ferroelectric orthorhombic HfO2, La dopant on a Hf site neighboring interstitial H, charge +1, spin 1/2, about C1 symmetry, nucleus: Hf with 7 O at 2.02 to 2.26 Å, 4.02 Å from the atom with the most spin; HSE06 (remark: a lower, rearranged state exists; the electron may be partly the host's own); integrated spin magnetization in the atom's Voronoi volume 0.007 electrons; l = 1 component of the spin population in the atom's PAW sphere 0.002 electrons; d-orbital spin population in the atom's PAW sphere 0.003 electrons
4H-SiC (P6_3mc, hexagonal), Au dopant on a Si site, 4H polytype, charge -2, spin 1/2, on the hexagonal site of Si, about Cs symmetry, nucleus: Si with 4 C at 1.84 to 1.90 Å, 3.07 Å from the atom with the most spin, mean of 2 alike; r2SCAN on HSE06 geometries; integrated spin magnetization in the atom's Voronoi volume 0.018 electrons